{"formula": "C6H14AgClN2O4", "sg": "P21/m", "xc": "r²SCAN and r²SCAN+rVV10", "static dielectric constant": 4.5}